Compound	Symmetry	Case	Functional	Remark	Result
CdZn$_2$SSe$_2$	I$\bar{4}$m2, No. 119	(100)-oriented surface, t$_{film}$ = 10.0 Å	r2SCAN meta-GGA	-	ionisation energy 5.87 eV
Sc8As3Se4	C2/m	Sn substituting for As (site 2 of 2), 1 in 6	mBEEF	doubtful: it includes the strain energy of another functional's geometry	ΔE$_{sub}$ 2.09 eV
Ba$_3$Lu$_2$O$_6$	I4/mmm, No. 139	-	DFT (PBEsol)	-	bulk elastic modulus 97 GPa
Bi$_3$Se$_3$O	P6$_3$/m, No. 176	neutral Bi monovacancy (VBi), 28-atom host supercell, chemical potentials taken from the elemental phases	r2SCAN meta-GGA	doubtful	defect formation energy -0.32 eV